Calculations on orthorhombic Ti$_{3}$Sn (Pmmn) with PBEsol+SOC yield a computed energy band gap of 0.00 eV.